Simulation summary

SnGe₂Si₃N₈ (Pm), Sb_Ge center (site 1 of 2), 1 in 4 / r²SCAN / largest spin moment on one atom 0.169 μB
(11-20) Ga₄PAs₃ surface (R3m), 4.0 Å film / GGA-PBEsol (remark: doubtful: it includes the strain energy of another functional's geometry) / surface energy 0.60 J/m²